Calculated properties

Compound, Symmetry, Theory, Hill-averaged shear modulus GH [GPa], Young's modulus E in the Hill approximation [GPa], C11 [GPa], C12 [GPa], C13 [GPa], C33 [GPa]
Br₆CaPt, "R3̄, No. 148", PET-OMat-S (machine-learned potential), 10.33, 26.29, 29.36, 7.41, 16.60, 41.49